Simulation summary

Calculations on the C_N–P_Si pair in beta-Si3N4 [P63/m] (charge 0, C1 symmetry, atom: the defect's P, with 1 C and 3 N as neighbours) with r2SCAN yield an Einstein wavenumber ν̃_E in the stiffest direction with the remaining atoms held fixed of 676 cm⁻¹, a single-atom vibrational frequency along the axis of intermediate stiffness with all other atoms frozen of 589 cm⁻¹ and an Einstein wavenumber along the softest principal axis (all other atoms fixed) of 550 cm⁻¹.
Calculations on an O atom (neighbours In at 2.18 Å (which has 6 O), In at 2.21 Å (6 O), In at 2.28 Å (7 O), In at 2.30 Å (6 O)) in amorphous indium gallium oxide with an atomic In:Ga ratio of 1:1 (defect-free, melt-quenched sample 4, broadened by 1 eV, energy scale aligned to the experimental peak of ZnO) with r2SCAN with a full core hole (remark: such values missed their lab check; a learned potential made the glass) yield an oxygen K-edge XAS onset (0.25 Mb cross-section threshold) of 531.50 eV, an absorption-weighted mean photon energy ⟨E⟩ at the O K edge from 528 to 548 eV of 537.82 eV, an oxygen K-edge absorption peak energy (1st of 3 peaks) of 533.0 eV, an O K-edge NEXAFS peak energy (2nd peak out of 3) of 537.9 eV and an O K-edge XANES peak position (peak 3 of 3) of 547.1 eV.